Task: estimate the B2GP-PLYP-D3(BJ)//ωB97X-D3(BJ) result for F⁺ fragment ion production via e⁻ + CHF₂CHF → CHF₂CH + F⁺ + 2e⁻ in the gas phase (parent molecule: 1,2,2-trifluoroethyl radical) (remark: not checked against measurements).
Answer: thermodynamic threshold (T = 0 K) 22.50 eV

Task: estimate the CCSD(T)//ωB97X-D3(BJ) result for the gas-phase dissociative electron attachment e⁻ + SnH2(OMe2) → SnH2⁻ + Me2O (remark: not checked against measurements).
Answer: thermodynamic threshold (T = 0 K) -0.51 eV

Q: What does ωB97M-V//ωB97X-D3(BJ) give for the gas-phase ion-pair formation e⁻ + HfMeF3 → HfMeF2⁺ + F⁻ + e⁻ (remark: not checked against measurements)?
A: The thermodynamic threshold (T = 0 K) is 11.06 eV.

Q: What does PBE0-D3(BJ)//ωB97X-D3(BJ) give for the gas-phase dissociative electron attachment e⁻ + InMeEt → InEt⁻ + CH3 (remark: not checked against measurements)?
A: The thermodynamic threshold (T = 0 K) is 0.89 eV.

Task: estimate the CCSD(T)//ωB97X-D3(BJ) result for dissociative electron attachment to gas-phase AlH(NH₂) yielding H⁻ and Al(NH₂) (remark: not checked against measurements).
Answer: thermodynamic threshold (T = 0 K) 1.02 eV

Q: What does CCSD(T)//ωB97X-D3(BJ) give for the ion-pair dissociation channel e⁻ + InOBr → InO⁺ + Br⁻ + e⁻ (gas phase, cation as loosely bound fragments) (remark: not checked against measurements)?
A: The thermodynamic threshold (T = 0 K) is 8.41 eV.

Task: estimate the r2SCAN-D4//ωB97X-D3(BJ) result for dissociative electron attachment to gas-phase NbO(NH₂)₂ yielding O⁻ and Nb(NH₂)₂ (remark: not checked against measurements).
Answer: thermodynamic threshold (T = 0 K) 6.42 eV

Q: What does ωB97M-V//ωB97X-D3(BJ) give for the gas-phase dissociative electron attachment e⁻ + Ta(NtBu)(NEt2)2 → Ta(NEt2)2 + NtBu⁻ (remark: not checked against measurements)?
A: The thermodynamic threshold (T = 0 K) is 5.58 eV.

Task: estimate the CCSD(T)//ωB97X-D3(BJ) result for the gas-phase dissociative electron attachment e⁻ + B(OMe) → B⁻ + OCH3 (remark: not checked against measurements).
Answer: thermodynamic threshold (T = 0 K) 5.95 eV

Q: What does PBE0-D3(BJ)//ωB97X-D3(BJ) give for the gas-phase dissociative electron attachment e⁻ + tBuCOOH → (CH3)3CCO⁻ + OH (parent molecule: pivalic acid) (remark: not checked against measurements)?
A: The thermodynamic threshold (T = 0 K) is 4.23 eV.

Q: What does r2SCAN-D4//ωB97X-D3(BJ) give for the gas-phase dissociative ionization e⁻ + InBr3(OMe2) → InBr3⁺ + Me2O + 2 e⁻ (remark: not checked against measurements)?
A: The thermodynamic threshold (T = 0 K) is 10.94 eV.

Q: What does ωB97M-V//ωB97X-D3(BJ) give for the gas-phase ion-pair formation e⁻ + MoCpCl(CO)2 → MoCl(CO)2⁺ + Cp⁻ + e⁻ (remark: not checked against measurements; a ground state's spin is unsure)?
A: The thermodynamic threshold (T = 0 K) is 9.99 eV.

Task: estimate the B2GP-PLYP-D3(BJ)//ωB97X-D3(BJ) result for the gas-phase ion-pair dissociation e⁻ + GeH₂(C₂H₄) → GeH(C₂H₄)⁺ + H⁻ + e⁻ (remark: not checked against measurements).
Answer: thermodynamic threshold (T = 0 K) 9.16 eV

Task: estimate the PBE0-D3(BJ)//ωB97X-D3(BJ) result for the gas-phase dissociative electron attachment e⁻ + Hf(NMe2)2(OH) → Hf(NMe2)(OH) + NMe2⁻ (remark: not checked against measurements).
Answer: thermodynamic threshold (T = 0 K) 3.37 eV

Q: What does PBE0-D3(BJ)//ωB97X-D3(BJ) give for the gas-phase dissociative ionization e⁻ + AlCl(OSiH3) → Al(OSiH3) + Cl⁺ + 2 e⁻ (remark: not checked against measurements)?
A: The thermodynamic threshold (T = 0 K) is 16.04 eV.

Task: estimate the ωB97M-V//ωB97X-D3(BJ) result for the process YBr(g) + e⁻ → Y(g) + Br⁺(g) + 2e⁻ (remark: not checked against measurements; includes a large, rough spin-orbit shift; an atom's spin-orbit lowering may be too small).
Answer: thermodynamic threshold (T = 0 K) 16.15 eV

Q: What does ωB97M-V//ωB97X-D3(BJ) give for the gas-phase dissociative electron attachment e⁻ + RhCp(CO)(NMe3) → RhCp(NMe3)⁻ + CO (remark: not checked against measurements; the double hybrid and the other functionals disagree; a ground state's spin is unsure)?
A: The thermodynamic threshold (T = 0 K) is 2.08 eV.

Q: What does ωB97M-V//ωB97X-D3(BJ) give for the gas-phase dissociative ionization e⁻ + Ru(CO)4(thf) → Ru(CO)4 + THF⁺ + 2 e⁻ (thf: tetrahydrofuran) (remark: not checked against measurements)?
A: The thermodynamic threshold (T = 0 K) is 9.88 eV.

Task: estimate the ωB97M-V//ωB97X-D3(BJ) result for the gas-phase dissociative ionization e⁻ + C2HF3 → CF2=CH + F⁺ + 2 e⁻ (parent molecule: trifluoroethylene).
Answer: thermodynamic threshold (T = 0 K) 22.61 eV

Q: What does ωB97M-V//ωB97X-D3(BJ) give for the gas-phase dissociative electron attachment e⁻ + AlMe2(OSiH3) → AlMe2 + SiH3O⁻ (remark: not checked against measurements)?
A: The thermodynamic threshold (T = 0 K) is 2.78 eV.

Task: estimate the B2GP-PLYP-D3(BJ)//ωB97X-D3(BJ) result for the gas-phase ion-pair formation e⁻ + Co(CO)2(NO)(N2) → Co(CO)2(N2)⁺ + NO⁻ + e⁻ (remark: not checked against measurements).
Answer: thermodynamic threshold (T = 0 K) 8.34 eV

Q: What does PBE0-D3(BJ)//ωB97X-D3(BJ) give for the gas-phase EI fragmentation RhCl(CO)₃ + e⁻ → [Rh(CO)₃]⁺ + Cl + 2e⁻ (remark: not checked against measurements)?
A: The thermodynamic threshold (T = 0 K) is 11.12 eV.

Task: estimate the ωB97M-V//ωB97X-D3(BJ) result for ion-pair dissociation of gaseous LuCl into Lu⁺ and Cl⁻ by electron impact (remark: not checked against measurements).
Answer: thermodynamic threshold (T = 0 K) 7.33 eV

Task: estimate the PBE0-D3(BJ)//ωB97X-D3(BJ) result for the gas-phase dissociative electron attachment e⁻ + Si(NEtMe)(OMe)2 → Si(NEtMe)(OMe) + OCH3⁻ (remark: not checked against measurements).
Answer: thermodynamic threshold (T = 0 K) 1.33 eV

Q: What does B2GP-PLYP-D3(BJ)//ωB97X-D3(BJ) give for the gas-phase ion-pair formation e⁻ + AsH(iPr) → AsH⁻ + iPr⁺ + e⁻ (remark: not checked against measurements)?
A: The thermodynamic threshold (T = 0 K) is 8.63 eV.

Task: estimate the CCSD(T)//ωB97X-D3(BJ) result for the electron-induced heterolytic dissociation GaCl₂(NH₃) → GaCl₂⁻ + NH₃⁺ in the gas phase (remark: not checked against measurements).
Answer: thermodynamic threshold (T = 0 K) 7.98 eV

Q: What does CCSD(T)//ωB97X-D3(BJ) give for the gas-phase ion-pair dissociation e⁻ + ZnCl(NSi₂H₆) → Zn(NSi₂H₆)⁺ + Cl⁻ + e⁻ (remark: not checked against measurements)?
A: The thermodynamic threshold (T = 0 K) is 9.19 eV.

Q: What does r2SCAN-D4//ωB97X-D3(BJ) give for the gas-phase dissociative ionization e⁻ + Mo(NtBu)2 → Mo(NtBu)⁺ + NtBu + 2 e⁻ (remark: not checked against measurements; a ground state's spin is unsure)?
A: The thermodynamic threshold (T = 0 K) is 10.57 eV.

Task: estimate the B2GP-PLYP-D3(BJ)//ωB97X-D3(BJ) result for the gas-phase dissociative ionization e⁻ + SnMe(OH)2 → Sn(OH)2⁺ + CH3 + 2 e⁻ (remark: not checked against measurements).
Answer: thermodynamic threshold (T = 0 K) 10.18 eV

Task: estimate the PBE0-D3(BJ)//ωB97X-D3(BJ) result for dissociative electron attachment to gas-phase AsOI yielding I⁻ and AsO (remark: not checked against measurements).
Answer: thermodynamic threshold (T = 0 K) -0.68 eV